## Ac-Pt-Zn compound AcPt₃Zn₂ (P6/mmm)
DFT (r2SCAN) results
N(E_F) with SOC: 0.33 per eV per atom

## TlAgOsCl₆ (thallium silver osmium chloride) (C2)
r²SCAN+rVV10 results
mean Os spin magnetic moment including the spin polarization it induces: 2 Bohr magnetons

## C₁₈H₁₈O₂S₂ (P2₁/c)
r²SCAN+SOC results
valence-band spin splitting Δ_v: 0.00 meV
linear spin-splitting coefficient for holes: 0.00 eV Å
conduction band spin-splitting energy: 0.00 meV
spin-splitting strength α in the conduction band: 0.00 eV Å

## Ba₂CrPuO₆ (barium chromium plutonium oxide) (Fm3̄m)
hybrid DFT (HSE06) results
computed minimum direct energy gap: 2.72 eV

## C₇H₇FN₂S (P2₁/c)
r²SCAN+rVV10 results
mean atoms-in-molecules (AIM) basin volume for C: 10.1 Å³
mean atoms-in-molecules (AIM) basin volume for H: 4.9 Å³
mean atoms-in-molecules (AIM) basin volume for N: 15.1 Å³
mean atoms-in-molecules (AIM) basin volume for S: 31.1 Å³
mean atoms-in-molecules (AIM) basin volume for F: 15.7 Å³

## Pb2Pd(SeO3)2Cl2 (P21/c)
DFT (r2SCAN) results
formation energy relative to the convex hull: 0.0 meV/atom
cohesive energy per atom: 3.69 eV/atom
crystallographic density D_x: 5.84 g/cm3
heat of formation with spin-orbit effects included: -0.989 eV/atom
lab value: Pb2Pd(SeO3)2Cl2 (monoclinic): density 5.897 g/cm³ (calculated from X-ray cell)

## K₃GdBr₃Cl₃ (R3)
hybrid DFT (HSE06) results
computed minimum direct energy gap: 6.00 eV

## CaCuO₂ (calcium copper oxide) (Cmmm)
DFT (r2SCAN) results
separation of the two highest valence bands in the VBM spin channel: 0.46 eV